DFT results

Calculations on a neutral In atom on Ge's site in clean Ge(001)-2×1 (1.28 nm² cell) with r2SCAN+rVV10 (remark: this method missed its lab check) yield a segregation energy from the ninth to the top atomic layer, negative if favourable of -0.95 eV, a ΔE(9→2), negative when favorable of -0.33 eV, an E_seg(9→3), inter-row site, negative = favourable of -0.38 eV, an E(layer 4, between dimer rows) − E(layer 9) of -0.21 eV, a segregation energy from the ninth to the fourth atomic layer (under a dimer row), negative if favourable of -0.02 eV and an energy of the atom in the sixth layer relative to the ninth layer of -0.04 eV.